When a Zn atom (bonded to 4 O at 1.93 to 1.98 Å) (the higher in coupling of 2 such) in amorphous In-Zn oxide (In:Zn = 1:1) (defect-free, quenched sample 3) is calculated with LAK on r2SCAN geometries (remark: such values missed their lab check; a learned potential made the glass), the quadrupole coupling C_Q of ⁶⁷Zn is 29.5 MHz.

We ran LAK on r2SCAN geometries on a Zn atom (neighbours O at 1.84, 1.89 and 1.97 Å; nearest metal Zn at 2.80 Å; 2.35 Å from the defect) at an O vacancy (charge +2; the missing O was bonded to 2 In and 1 Zn; nearest metals In at 2.3 Å, Zn at 2.3 Å, In at 2.7 Å, Zn at 2.8 Å and Zn at 2.9 Å) in amorphous In-Zn-O with In:Zn = 1:3 (remark: such values missed their lab check; a learned potential made the glass) and found that its quadrupole coupling C_Q of ⁶⁷Zn is 53.9 MHz and its field-gradient asymmetry η is 0.44.

When a Zn atom (bonded to 5 O; 3.16 Å from the defect) at an O vacancy (charge 0; the missing O was bonded to 2 In and 1 Ga; nearest metals In at 1.5 Å, Ga at 1.7 Å, In at 2.5 Å, Zn at 3.2 Å and In at 3.5 Å) in amorphous InGaZnO4 of low density (5.53 g/cm³) is calculated with LAK on r2SCAN geometries (remark: such values missed their lab check; a learned potential made the glass; the sign means little, as η is near 1), the quadrupole coupling C_Q of ⁶⁷Zn is 18.9 MHz.

We ran r²SCAN on a Zn atom (bonded to 4 O; 3.25 Å from the defect) at interstitial H (charge -1; as a hydroxyl; nearest metals Ga at 2.3 Å, Zn at 2.6 Å, Ga at 2.7 Å, Zn at 2.9 Å and Zn at 3.3 Å) in a-In–Ga–Zn–O with cation ratio In:Ga:Zn = 1:3:2 (remark: such values missed their lab check; a learned potential made the glass; metals trap two of the electrons, and in HSE06 such forms are almost never as stable as charge +1) and found that its quadrupole coupling C_Q of ⁶⁷Zn is 40.2 MHz and its field-gradient asymmetry η is 0.43.

When a Zn atom (bonded to 4 O; 3.78 Å from the defect) at an O vacancy holding two H (charge +2; as one H on metal and a hydroxyl; the missing O was bonded to 1 In and 3 Zn; nearest metals Zn at 2.0 Å, Zn at 2.0 Å, In at 2.1 Å, Zn at 2.4 Å and Zn at 3.6 Å) in a-In–Ga–Zn–O with cation ratio In:Ga:Zn = 1:1:2 is calculated with r²SCAN (remark: such values missed their lab check; a learned potential made the glass), the quadrupole coupling C_Q of ⁶⁷Zn is -12.3 MHz and the field-gradient asymmetry η is 0.58.

We ran HSE06 on r2SCAN geometries on a Zn atom (bonded to 4 O; 3.49 Å from the defect) at interstitial H (charge +1; as a hydroxyl; nearest metals Zn at 2.5 Å, Zn at 2.5 Å, Zn at 2.5 Å, Zn at 2.6 Å and Zn at 2.7 Å) in amorphous In-Zn-O with In:Zn = 1:5 (remark: such values missed their lab check; a learned potential made the glass) and found that its quadrupole coupling C_Q of ⁶⁷Zn is -20.9 MHz.

We ran r²SCAN on a Zn atom (bonded to 3 O at 1.88 to 1.93 Å) in amorphous In-Ga-Zn oxide (In:Ga:Zn = 5:1:6) (defect-free, quenched sample 1) (remark: such values missed their lab check; a learned potential made the glass) and found that its quadrupole coupling C_Q of ⁶⁷Zn is 51.1 MHz and its field-gradient asymmetry η is 0.09.

When a Zn atom (bonded to 4 O at 1.91 to 2.07 Å) in amorphous Ga-Zn-O with Ga:Zn = 1:5 (defect-free, quenched sample 2) is calculated with HSE06 on r2SCAN geometries (remark: such values missed their lab check; a learned potential made the glass), the quadrupole coupling C_Q of ⁶⁷Zn is -22.1 MHz.

When a Zn atom (bonded to 4 O; 3.92 Å from the defect) at interstitial H (charge -1; as H on metal; nearest metals Zn at 1.5 Å, Ga at 2.1 Å, In at 3.3 Å, Zn at 3.4 Å and Ga at 3.5 Å) in a-In–Ga–Zn–O with cation ratio In:Ga:Zn = 1:2:1 is calculated with r²SCAN (remark: such values missed their lab check; a learned potential made the glass; usually not the lowest form at this charge; includes a lasting rearrangement of the glass), the quadrupole coupling C_Q of ⁶⁷Zn is 16.7 MHz and the field-gradient asymmetry η is 0.78.

We ran LAK on r2SCAN geometries on a Zn atom (bonded to 5 O; 2.42 Å from the defect) at interstitial H (charge +1; as a hydroxyl; nearest metals Zn at 2.4 Å, Zn at 2.5 Å, Zn at 2.7 Å, Ga at 2.9 Å and In at 2.9 Å) in a-In–Ga–Zn–O with cation ratio In:Ga:Zn = 1:3:6 (remark: such values missed their lab check; a learned potential made the glass) and found that its quadrupole coupling C_Q of ⁶⁷Zn is -22.1 MHz.

When a Zn atom (bonded to 4 O; 3.96 Å from the defect) at an O vacancy holding one H (charge -1; as H on metal; the missing O was bonded to 2 Ga and 1 Zn; nearest metals Ga at 1.6 Å, Ga at 1.7 Å, Zn at 2.1 Å, Zn at 2.6 Å and Zn at 3.5 Å) in amorphous Ga-Zn oxide (Ga:Zn = 1:2) is calculated with HSE06 on r2SCAN geometries (remark: such values missed their lab check; a learned potential made the glass; metals trap two of the electrons, and in HSE06 such forms are almost never as stable as charge +1), the quadrupole coupling C_Q of ⁶⁷Zn is 33.7 MHz.

We ran r²SCAN on a Zn atom (bonded to 5 O; to 4 O without the defect; 3.52 Å from the defect) at an O vacancy (charge +2; the missing O was bonded to 2 In, 1 Ga and 1 Zn; nearest metals Zn at 1.8 Å, Ga at 2.5 Å, In at 2.6 Å, In at 2.7 Å and Zn at 3.5 Å) in a-In–Ga–Zn–O with cation ratio In:Ga:Zn = 4:2:3 (remark: such values missed their lab check; a learned potential made the glass; the structure isn't a minimum in HSE06) and found that its quadrupole coupling C_Q of ⁶⁷Zn is 5.1 MHz and its field-gradient asymmetry η is 0.80.

When a Zn atom (bonded to 4 O; 2.54 Å from the defect) at interstitial H (charge +1; as a hydroxyl; nearest metals Zn at 2.5 Å, In at 2.7 Å, Ga at 2.8 Å, Ga at 3.0 Å and In at 3.1 Å) in a-In–Ga–Zn–O with cation ratio In:Ga:Zn = 3:1:2 is calculated with r²SCAN (remark: such values missed their lab check; a learned potential made the glass; the structure isn't a minimum in HSE06; the sign means little, as η is near 1), the quadrupole coupling C_Q of ⁶⁷Zn is 21.8 MHz and the field-gradient asymmetry η is 0.92.

We ran LAK on r2SCAN geometries on a Zn atom (bonded to 4 O; 3.21 Å from the defect) at an O vacancy (charge 0; the missing O was bonded to 1 In, 1 Ga and 2 Zn; nearest metals Ga at 1.7 Å, In at 1.9 Å, Zn at 2.0 Å, Zn at 2.6 Å and Ga at 2.8 Å) in amorphous In-Ga-Zn oxide (In:Ga:Zn = 2:1:3) (remark: such values missed their lab check; a learned potential made the glass; it may ionize in a larger cell) and found that its quadrupole coupling C_Q of ⁶⁷Zn is 18.4 MHz.

We ran HSE06 on r2SCAN geometries on a Zn atom (bonded to 3 O; to 4 O without the defect; 3.74 Å from the defect) at interstitial H (charge -1; as a hydroxyl; nearest metals Ga at 2.5 Å, In at 2.5 Å, In at 2.6 Å, In at 2.7 Å and Zn at 2.8 Å) in a-In–Ga–Zn–O with cation ratio In:Ga:Zn = 1:1:4 (remark: such values missed their lab check; a learned potential made the glass; it may ionize in a larger cell; metals trap two of the electrons, and in HSE06 such forms are almost never as stable as charge +1; includes a lasting rearrangement of the glass) and found that its quadrupole coupling C_Q of ⁶⁷Zn is 53.8 MHz.

When a Zn atom (neighbours O at 1.92, 1.94 and 1.96 Å; H at 1.72 Å; nearest metal Zn at 2.87 Å; 1.72 Å from the defect) at an O vacancy holding one H (charge +1; as H on metal; the missing O was bonded to 2 In and 2 Zn; nearest metals Zn at 1.8 Å, Zn at 1.9 Å, In at 2.2 Å, In at 2.6 Å and Ga at 3.4 Å) in amorphous In-Ga-Zn oxide (In:Ga:Zn = 2:1:2) is calculated with r²SCAN (remark: such values missed their lab check; a learned potential made the glass), the quadrupole coupling C_Q of ⁶⁷Zn is 21.0 MHz and the field-gradient asymmetry η is 0.57.

When a Zn atom (bonded to 4 O; 3.22 Å from the defect) at an O vacancy (charge +2; the missing O was bonded to 2 In and 1 Zn; nearest metals Zn at 2.2 Å, In at 2.3 Å, In at 2.7 Å, Zn at 3.2 Å and In at 3.3 Å) in a-In–Ga–Zn–O with cation ratio In:Ga:Zn = 5:1:3 is calculated with HSE06 on r2SCAN geometries (remark: such values missed their lab check; a learned potential made the glass), the quadrupole coupling C_Q of ⁶⁷Zn is -18.4 MHz.

We ran LAK on r2SCAN geometries on a Zn atom (bonded to 5 O; 3.61 Å from the defect) at an O vacancy holding two H (charge 0; as two H on metals; the missing O was bonded to 2 In, 1 Ga and 1 Zn; nearest metals Ga at 2.0 Å, In at 2.4 Å, Zn at 2.4 Å, In at 2.5 Å and In at 3.2 Å) in amorphous In-Ga-Zn oxide (In:Ga:Zn = 4:1:1) (remark: such values missed their lab check; a learned potential made the glass) and found that its quadrupole coupling C_Q of ⁶⁷Zn is 32.4 MHz.

We ran HSE06 on r2SCAN geometries on a Zn atom (bonded to 4 O; 2.57 Å from the defect) at an O vacancy holding one H (charge +1; as H on metal; the missing O was bonded to 2 In, 1 Ga and 1 Zn; nearest metals Ga at 1.9 Å, In at 2.4 Å, In at 2.5 Å, Zn at 2.6 Å and In at 3.4 Å) in a-In–Ga–Zn–O with cation ratio In:Ga:Zn = 3:1:1 (remark: such values missed their lab check; a learned potential made the glass) and found that its quadrupole coupling C_Q of ⁶⁷Zn is -30.6 MHz.

We ran r²SCAN on a Zn atom (neighbours O at 1.94, 1.98 and 1.98 Å; H at 1.61 Å; nearest metal Zn at 2.82 Å; 1.61 Å from the defect) at interstitial H (charge -1; as H on metal; nearest metals Zn at 1.6 Å, Zn at 1.7 Å, In at 2.6 Å, Ga at 2.9 Å and Zn at 3.2 Å) in a-In–Ga–Zn–O with cation ratio In:Ga:Zn = 2:1:1 (remark: such values missed their lab check; a learned potential made the glass; usually not the lowest form at this charge; includes a lasting rearrangement of the glass) and found that its quadrupole coupling C_Q of ⁶⁷Zn is 8.9 MHz and its field-gradient asymmetry η is 0.79.